DFT results

Within r2SCAN, against HSE06's band edges, a sodium interstitial in rhombohedral bismuth scandate (R3c) is found to have a depth of the donor charge transition level from the CBM of 0.90 eV, a defect acceptor level above the valence band edge of 3.38 eV and a distance of the deepest charge transition level from the closer band edge of 0.90 eV.
Within r2SCAN+rVV10, orthorhombic KSc₃S₅ (Pnma) is found to have a ρ_calc of 2.70 g/cm^3 and an E_coh per atom of 5.34 eV per atom.